DFT results

Compound  Symmetry  Functional  Shear modulus [GPa]  Young's modulus [GPa]
Hf₉PbPdZn₃  #194  r²SCAN+rVV10  38  104
HfO₈Sn₆  #148  r2SCAN meta-GGA  30  70
BrClCs₂F₄Te  #14  r2SCAN meta-GGA  5  13
Ag₄Ca₅F₂₄Mg₅  #14  r2SCAN meta-GGA  39  101